First-principles data

Q: What does DFT-r2SCAN give for rhombohedral In₃Pd₃Zn (R3̄m)?
A: The mean Bader basin volume V_Bader of Pd is 19.3 Å³, the mean Bader basin volume V_Bader of Zn is 15.0 Å³ and the mean Bader basin volume V_Bader of In is 18.7 Å³.

Task: estimate the r2SCAN+U result for tetragonal Cr₂O₇Y₂ (I4₁/a).
Answer: mean Bader basin volume V_Bader of Y 11.9 Å³, mean Bader basin volume V_Bader of Cr 6.9 Å³ and mean Bader basin volume V_Bader of O 12.2 Å³

Q: What does DFT-r2SCAN give for Ag4Ga2Al3 (P3m1)?
A: The mean Bader basin volume V_Bader of Ag is 19.0 Å³, the mean Bader basin volume V_Bader of Ga is 18.3 Å³ and the mean Bader basin volume V_Bader of Al is 13.3 Å³.

Task: estimate the DFT-r2SCAN result for hexagonal Al₃CsO₂₁Se₈ (P6̄2c).
Answer: mean Bader basin volume V_Bader of Cs 38.2 Å³, mean Bader basin volume V_Bader of Al 3.2 Å³, mean Bader basin volume V_Bader of Se 14.6 Å³ and mean Bader basin volume V_Bader of O 15.2 Å³

Q: What does DFT-r2SCAN give for monoclinic Cr₂GaNaO₈ (C2/m)?
A: The mean Bader basin volume V_Bader of Na is 8.7 Å³, the mean Bader basin volume V_Bader of Ga is 6.8 Å³, the mean Bader basin volume V_Bader of Cr is 7.2 Å³ and the mean Bader basin volume V_Bader of O is 15.8 Å³.

Task: estimate the DFT-r2SCAN result for ScMnGe (P-62m).
Answer: mean Bader basin volume V_Bader of Sc 11.6 Å³, mean Bader basin volume V_Bader of Mn 15.5 Å³ and mean Bader basin volume V_Bader of Ge 24.7 Å³

Task: estimate the DFT-r2SCAN result for orthorhombic Hf₂N₄SrZn (Cmcm).
Answer: mean Bader basin volume V_Bader of Sr 15.9 Å³, mean Bader basin volume V_Bader of Zn 9.3 Å³, mean Bader basin volume V_Bader of Hf 10.9 Å³ and mean Bader basin volume V_Bader of N 14.2 Å³

Task: estimate the DFT-r2SCAN result for orthorhombic Au₃MgZn₂ (Cmmm).
Answer: mean Bader basin volume V_Bader of Mg 5.5 Å³, mean Bader basin volume V_Bader of Au 22.7 Å³ and mean Bader basin volume V_Bader of Zn 11.7 Å³